Computed values

DFT-r2SCAN gives a neutral copper vacancy (site 1 of 3) in InCu3Ga4O8 (space group Pmm2, orthorhombic) (32-atom cell, μ_i = μ_i(pure element)) a ΔE_f of 1.2 eV.

DFT-r2SCAN predicts that ZrPtPd2 (space group P4/mmm) has a lattice parameter along the a axis of 3.984 angstrom and a c of 4.049 angstrom.